Simulation summary

AcLaTl2Te4 (space group P2/m) by hybrid DFT (HSE06) -> atomic volume 39 Å³ per atom